PBEsol on HSE06 geometries predicts that the carbon–copper complex ($\mathrm{C_{O}}$–$\mathrm{Cu_{i}}$) in α-quartz silica (charge +1, spin 1, about C1 symmetry, nucleus: Cu with 1 C at 1.90 Å and 3 O at 2.05 to 2.11 Å, part of the defect, 1.9 Å from the atom with the most spin) (remark: transition-metal guests' couplings missed their lab check; the ground state is unsure; the orbital term is left out, and may be large) has an axial hyperfine parameter b of copper-63 (A∥ = a$_{iso}$ + 2b) of 73.3 MHz.

optB88-vdW//rev-vdW-DF2 predicts that the Al(CH$_{3}$)Cl/Ru(0001) adsorption system (remark: the same calculation in rev-vdW-DF2 missed its lab check; some starts fell apart, so it may be short-lived) has a formation energy w.r.t. Al(s) + CH$_{4}$(g) + HCl(g) + H$_{2}$(g) of -2.51 eV.